Computed values

compound; symmetry; system; functional; computed band gap [eV]; expt.
monoclinic Ta3Zr2NbN3 (tantalum zirconium niobium nitride); Cm; under biaxial strain of +1% in the (001) plane; PBEsol; 0.00; -
Cu4In3GaO8; P2/m; at 12 GPa; PBE; 0.49; -
hexagonal ScNbInC (scandium niobium indium carbide); P-6m2; -; r²SCAN; 0.00; -
MgSiO3; R3c; +2.4% biaxial strain in the (0001) plane; r²SCAN; 5.38; unstrained MgSiO3 (enstatite, Pbca): band gap 8.8 eV (300 K, normal-incidence specular reflectance)
orthorhombic ordered Sn0.5Si0.5O2; C2221; under biaxial strain of -1% in the (001) plane; B3LYP; 5.06; -
tetragonal SiHfO4; P4/nbm; -; HSEsol; 5.75; SiHfO4 (amorphous): band gap 6.0 eV
rock-salt CsCl; Fm-3m; +2% uniaxial strain along [110]; PBEsol; 4.87; unstrained CsCl (Pm-3m): band gap 8.2 eV
trigonal ZrSSe; P3m1; -; HSE06; 1.09; ZrSSe (P-3m1): band gap 1.46 eV (single crystal, n-type, approximate)
TiMg; P-6m2; -; r2SCAN+rVV10; 0.00; -
orthorhombic CuAuTe (copper gold telluride); Cmcm; -; optB88-vdW; 0.00; -
monoclinic ordered WS1.25Se0.75; Cm; Cm ordering, 35% unlike pairs; HSE06@PBE; 1.32; -
cubic intermetallic LiSc2Pt; Fm-3m; -; SCAN; 0.00; -